formula & space group & functional & average Bader volume of Ga [Å³] & average Bader volume of Sb [Å³] & average Bader volume of S [Å³] \\
\hline
orthorhombic GaSbS & No. 36 & r2SCAN+rVV10 & 15.4 & 34.2 & 26.6 \\